We ran r²SCAN on trigonal Cu₂AsCl (112̄0) in P3m1 (6.6 Å film) and found that its E_vac − EF is 5.36 eV.
We ran SG4 on hexagonal SnAuBa (112̄0) in P6̄m2 (7.3 Å film) and found that its E_vac − EF is 3.24 eV.
When tetragonal BiSnAg (100) in I4mm (6.7 Å film) is calculated with LDA, the E_vac − EF is 4.42 eV.
When cubic GaCoIrSc (110) in F4̄3m (10.7 Å film) is calculated with HSE06 (remark: doubtful), the E_vac − EF is 3.93 eV.
We ran HSE06 on a (010) film of Sc₃As₂S (about 8 Å thick, with La for the outermost Sc) and found that its E_vac − EF is 3.82 eV.
When the (0001) surface of Pt7Pd2 in P-31m (20.3 Å film) is calculated with MS-PBEl, the E_vac − EF is 5.66 eV.
When monoclinic Al₃Pt₂Sr₂ (001) in C2/m (12.9 Å film) is calculated with LDA, the E_vac − EF is 3.06 eV.
When trigonal AlInPd₄La₂ (101̄0) in P3̄m1 (11.7 Å film) is calculated with PBEsol, the E_vac − EF is 3.40 eV.
We ran PBEsol on the (010) surface of CaPdNiAl5 in Imm2 (10.9 Å film) and found that its E_vac − EF is 4.07 eV.
We ran PBEsol on the (110) surface of Hf3ZnO in Cmcm (6.4 Å film) and found that its E_vac − EF is 3.62 eV.
We ran PBEsol on the (101) surface of Hf2Ti4In2C in I4/mmm (4.9 Å film) and found that its E_vac − EF is 4.15 eV.
When tetragonal NpOS (100) in P4/nmm (9.4 Å film) is calculated with PBEsol+SOC (remark: doubtful), the E_vac − EF is 4.83 eV.